1. isolated Cr⁰–Cs⁰ atom pair, lowest-lying state found, measured from the free-atom dissociation limit: scalar-relativistic PBE0 (remark: not checked against measurements) interaction energy (0.7 Å apart) 650.2 eV, interaction energy (0.8 Å apart) 408.8 eV, interaction energy (0.9 Å apart) 265.3 eV, interaction energy (1 Å apart) 171.5 eV, interaction energy (1.1 Å apart) 112.3 eV, interaction energy (1.2 Å apart) 75.85 eV